First-principles data

TiPt₂S₂Se₄ (space group P3m1) was studied in RPA@r2SCAN, where its formation enthalpy equals -0.7 eV per atom.

Within r²SCAN, CoPdSi₄ (space group P4/mmm) is found to have a formation enthalpy of -0.3 eV per atom.

Within TM, Zr₃InN₂ (space group P6₃/mmc) (remark: doubtful: it includes the strain energy of another functional's geometry) is found to have a formation enthalpy of -1.4 eV per atom.

Ti4GaAlN2 (space group P-6m2) was studied in PET-OMat-S (machine-learned potential), where its formation enthalpy equals -1.2 eV per atom.

Within r2SCAN+D3(BJ), MoSeTe (space group P-3m1) is found to have a formation enthalpy of -0.5 eV per atom.

Sr₂AuHg₃ (space group Imm2) was studied in GGA-PBEsol, where its formation enthalpy equals -0.6 eV per atom.

Within SCAN+rVV10, AgAlTiSe₄ (space group I-4) (remark: doubtful: it includes the strain energy of another functional's geometry) is found to have a formation enthalpy of -0.8 eV per atom.

Within vdW-DF-cx, CoCu3Pt4 (space group P4/mmm) (remark: doubtful: it includes the strain energy of another functional's geometry) is found to have a formation enthalpy of -0.1 eV per atom.

YSc₂GaN₄ (space group Cm) was studied in RPA@r2SCAN, where its formation enthalpy equals -1.5 eV per atom.

Ti₃Cr₃CN₅ (space group P3m1) was studied in HSE (remark: doubtful: it includes the strain energy of another functional's geometry), where its formation enthalpy equals -1.2 eV per atom.

MnRu4Ge3 (space group I4/mmm) was studied in r²SCAN, where its formation enthalpy equals -0.3 eV per atom.

stannite-type Cu₂ZnSnSe₄ was studied in r²SCAN, where its formation enthalpy equals -0.5 eV per atom. In the lab, Cu2ZnSnSe4 (I-4) shows a formation enthalpy of -391.91 kJ/mol (298 K, calorimetry from elements).

Within MS2, rock-salt HgSe (space group Fm-3m) (initially in the B1 phase) is found to have a formation enthalpy of -0.1 eV per atom. As measured, HgSe (F-43m) has a formation enthalpy of -10.4 kcal/mol (298 K).

Ti3VTe6 (space group R-3) was studied in GGA-PBEsol, where its formation enthalpy equals -0.7 eV per atom.

Within DFT-LDA, Ga₂TeS (space group P-6m2) (ordered, space group P3m1, 0% unlike pairs) (remark: doubtful: it includes the strain energy of another functional's geometry) is found to have a formation enthalpy of -0.4 eV per atom.

MoCo₂Ti (space group I4/mmm) was studied in RPA@r2SCAN (remark: doubtful: it includes the strain energy of another functional's geometry), where its formation enthalpy equals 0.0 eV per atom.

Within MACE-MPA-0 (machine-learned potential), MnFe3N4 (space group Pc) is found to have a formation enthalpy of -0.1 eV per atom.

Within PET-MAD-S 1.6 (machine-learned potential), Au₃In₂ (space group Fddd) is found to have a formation enthalpy of -0.1 eV per atom.

Pt4Se (space group P-421c) was studied in DFT-LDA (remark: doubtful: it includes the strain energy of another functional's geometry), where its formation enthalpy equals 0.3 eV per atom.

Within r²SCAN, InZr₄TiN₄ (space group Cm) is found to have a formation enthalpy of -1.0 eV per atom.

Within DFT-LDA, LuPt₂Ni (space group P4/mmm) (remark: doubtful: it includes the strain energy of another functional's geometry) is found to have a formation enthalpy of -0.9 eV per atom.

Sc₄C₂SbAs (space group P-6m2) was studied in PET-MAD-S 1.6 (machine-learned potential), where its formation enthalpy equals -0.9 eV per atom.

ThCu₂P₂ (space group P-3m1) was studied in GGA-PBEsol, where its formation enthalpy equals -0.8 eV per atom.

SrLaPSe (space group R3m) was studied in LAK, where its formation enthalpy equals -2.0 eV per atom.